First-principles data

According to DFT-HSE06, Hf2Sn [No. 139] has a calculated band gap of 0.00 eV.
At the DFT-HSE06 level, cubic Laves phase ScNi2 (under uniaxial strain of +1% in the [001] direction) shows a density of states within about 0.2 eV of the Fermi level of 0.453 states/eV per atom.
According to r²SCAN+D4, In2Sb2S3Te3 [P2/m] has a density of states within about 0.2 eV of the Fermi level of 0.217 states/eV per atom.
At the DFT-PBEsol level, Bi2Si3O9 [No. 176] ((10-10) biaxial strain, ε = -1.5%) shows a calculated smallest direct gap of 3.435 eV.
At the TM level, Ca2WInO6 [No. 225] (at a pressure of 4 GPa) shows a volume of 12.9 Å³/atom.
According to DFT-r2SCAN, Ba3Fe3Si2TaO14 [No. 150] (++− spin pattern) has a net moment of 0.22 μB/atom.
According to DFT-r2SCAN, Sr2YO3 [No. 164] (ordered, space group P-3m1, 17% unlike pairs) has a density of 5.454 g/cm³, a mean distance to the nearest neighbour of 2.487 Å, a lattice constant a of 3.540 Å and a lattice constant c of 17.52 Å.
At the DFT-r2SCAN level, Cu3IrIn8 [No. 221] (at a pressure of 4.5 GPa) (remark: doubtful) shows a density of states within about 0.4 eV of the Fermi level of 0.389 states/eV per atom.